Task: estimate the optB88-vdW//rev-vdW-DF2 result for MoO2Cl2 adsorbed on Mo(110) precovered with 3.6 C2H5 per nm² (1.12 nm² cell) (remark: the same calculation in rev-vdW-DF2 missed its lab check on clean surfaces; the layer rearranges into a higher form than its reference, and a lower one may exist; it may split as it lands).
Answer: adsorption energy difference from the bare surface (positive if weaker) 0.21 eV

Q: What does r2SCAN+rVV10//rev-vdW-DF2 give for Ni(iPr-dad)2 adsorbed on Ni/Si-terminated NiSi(111) precovered with 7.8 Ni per nm² (1.54 nm² cell, iPr-dad: 1,4-diisopropyl-1,4-diazabutadiene) (remark: the same calculation in rev-vdW-DF2 missed its lab check on clean surfaces; it binds differently on the clean surface)?
A: The adsorption energy difference from the bare surface (positive if weaker) is -1.34 eV.

Task: estimate the RPBE//rev-vdW-DF2 result for HCO adsorbed on Rh(111) precovered with 3.0 PF3 per nm² (1.01 nm² cell) (remark: the same calculation in rev-vdW-DF2 missed its lab check on clean surfaces; an adsorbed state may be short-lived).
Answer: adsorption energy difference from the bare surface (positive if weaker) 0.09 eV

Task: estimate the rev-vdW-DF2 result for atomic H adsorbed on Ru(10-15) precovered with 1.8 dmpd per nm² (1.69 nm² cell, dmpd: 2,4-dimethylpentadienyl) (remark: this method missed its lab check on clean surfaces; the clean surface's cell may differ in width).
Answer: adsorption energy difference from the bare surface (positive if weaker) -0.01 eV

Q: What does optB88-vdW//rev-vdW-DF2 give for Ir(hfac)(CO)2 adsorbed on Ir(211) precovered with 7.7 O per nm² (1.82 nm² cell, hfac: hexafluoroacetylacetonate) (remark: the same calculation in rev-vdW-DF2 missed its lab check on clean surfaces; an adsorbed state may be short-lived; it binds differently on the clean surface)?
A: The adsorption energy difference from the bare surface (positive if weaker) is 2.49 eV.

Q: What does r2SCAN+rVV10//rev-vdW-DF2 give for Cu(P(CH3)3)(acac) adsorbed on Al-terminated θ-CuAl2(001) precovered with 1.6 acac per nm² (1.83 nm² cell, acac: acetylacetonate) (remark: the same calculation in rev-vdW-DF2 missed its lab check on clean surfaces; the surface itself rearranges; an adsorbed state may be short-lived; it may split as it lands; a bond is so stretched that an adsorbate may be little more than its pieces)?
A: The adsorption energy difference from the bare surface (positive if weaker) is 0.00 eV.

Task: estimate the rev-vdW-DF2 result for SiHI2 adsorbed on Si-terminated tetragonal MoSi2(112) precovered with 3.6 (Cp) per nm² (1.65 nm² cell) (remark: this method missed its lab check on clean surfaces; the layer rearranges into a higher form than its reference, and a lower one may exist; an adsorbed state may be short-lived; the search may have missed a lower arrangement of the layer; the clean surface's cell may differ in width).
Answer: adsorption energy difference from the bare surface (positive if weaker) 1.30 eV

Task: estimate the r2SCAN+rVV10//rev-vdW-DF2 result for atomic H adsorbed on Si-terminated CoSi2(111) precovered with 0.7 iPr-dad per nm² (1.49 nm² cell, iPr-dad: 1,4-diisopropyl-1,4-diazabutadiene) (remark: the same calculation in rev-vdW-DF2 missed its lab check on clean surfaces; the clean surface's cell may differ in width).
Answer: adsorption energy difference from the bare surface (positive if weaker) -0.01 eV